Simulation summary

| compound | symmetry | case | functional | result |
|---|---|---|---|---|
| Sr2Pd2Ge | Fdd2, orthorhombic | (1 0 0) slab, terminated by a half-occupied layer of Ge over SrPd, SrPd, Ge and SrPd | DFT-r2SCAN | outer atoms move out from slab middle (Ge) -0.43 Å |
| BaAg2Sn2 | I4/mmm, tetragonal | (1 0 1) slab, terminated by a half-occupied layer of Ba over Ag | DFT-r2SCAN | outer atoms move out from slab middle (Ba) -0.28 Å |
| VO2 | I4/m, tetragonal | (1 1 0) slab, terminated by O over V | r²SCAN+U | outer atoms move out from slab middle (O) 0.07 Å |
| YMn2Ge2 | I4/mmm | (101) surface, ending in Ge over Mn | DFT-r2SCAN | outer atoms move out from slab middle (Ge) -0.05 Å |
| Ta2NiS5 | Cmcm, orthorhombic | (0 1 0) slab, terminated by 2 S over 2 S and S | r²SCAN+rVV10 | outer atoms move out from slab middle (S) 0.02 Å |
| VP2O7 | P21, monoclinic | (1 0 0) slab, terminated by O over O | r²SCAN+U | outer atoms move out from slab middle (O) 0.12 Å |
| rhombohedral LaGaO3 | R-3c, rhombohedral | (10-11) slab, terminated by a half-occupied layer of LaO over O | DFT-r2SCAN | outer atoms move out from slab middle (La) -0.01 Å; outer atoms move out from slab middle (O) -0.27 Å |
| Mg5NiO6 | C2/m, monoclinic | (1 0 -1) slab, terminated by Mg5NiO6 over Mg5NiO6 | r²SCAN+U | outer atoms move out from slab middle (O) 0.02 Å; outer atoms move out from slab middle (Mg) -0.02 Å; outer atoms move out from slab middle (Ni) -0.04 Å |
| rock-salt ScAs | - | (1 1 1) slab, terminated by a half-occupied layer of As over Sc | DFT-r2SCAN | outer atoms move out from slab middle (As) -0.07 Å |
| RbB5O6(OH)4·2H2O | Aea2, orthorhombic | (0 1 0) slab, terminated by H over H | r²SCAN+rVV10 | outer atoms move out from slab middle (H) 0.07 Å |
| beta-Li2TiO3 | C2/c | (13-3) surface, ending in Li2TiO3 over Li2TiO3 | DFT-r2SCAN | outer atoms move out from slab middle (Ti) -0.13 Å |
| LaTe2 | P4/nmm, tetragonal | (0 0 1) slab, terminated by Te over La | r²SCAN+rVV10 | outer atoms move out from slab middle (Te) 0.09 Å |
| LaAg3Al2 | P6/mmm, hexagonal | (0001) slab, terminated by a half-occupied layer of Ag over LaAl2 | DFT-r2SCAN | outer atoms move out from slab middle (Ag) -0.40 Å |
| LiHF2 | R-3m, rhombohedral | (01-12) slab, terminated by F over LiH | DFT-r2SCAN | outer atoms move out from slab middle (F) -0.07 Å |
| VO(S2O7)(SO4) | P-1, triclinic | (0 1 0) slab, terminated by O over 4 O | r²SCAN+rVV10 | outer atoms move out from slab middle (O) -0.17 Å |
| K2NiF4-type Ba2ZrO4 | - | (0 0 1) slab, terminated by O over Ba | DFT-r2SCAN | outer atoms move out from slab middle (O) -0.03 Å |
| ZnSeO4·H2O | C2/c, monoclinic | (1 1 1) slab, terminated by O over O | DFT-r2SCAN | outer atoms move out from slab middle (O) 0.05 Å |
| Zr2VFe3 | R-3m, rhombohedral | (01-12) slab, terminated by a half-occupied layer of VFe over Zr | DFT-r2SCAN | outer atoms move out from slab middle (Fe) -0.33 Å; outer atoms move out from slab middle (V) -0.07 Å |
| Zr4PSe5 | C2/m, monoclinic | (0 0 1) slab, terminated by a half-occupied layer of Se over Se and Zr | DFT-r2SCAN | outer atoms move out from slab middle (Se) -0.05 Å |
| triple perovskite Ba3CoNb2O9 | - | (01-12) slab, terminated by a half-occupied layer of O over BaNbO | r²SCAN+U | outer atoms move out from slab middle (O) 0.38 Å |
| NaLuS2 | R-3m, rhombohedral | (0001) slab, terminated by a half-occupied layer of Na over S | DFT-r2SCAN | outer atoms move out from slab middle (Na) -0.42 Å |
| Zr3C2O | C2/m | (131) surface, ending in Zr3C2O over Zr3C2O | DFT-r2SCAN | outer atoms move out from slab middle (C) 0.01 Å; outer atoms move out from slab middle (O) -0.02 Å |
| NaCdSb | Pnma, orthorhombic | (1 0 0) slab, terminated by Na over Cd | r²SCAN+rVV10 | outer atoms move out from slab middle (Na) -0.54 Å |
| Ba2TaO5 | Pnma, orthorhombic | (0 0 1) slab, terminated by Ba over O | DFT-r2SCAN | outer atoms move out from slab middle (Ba) -0.24 Å |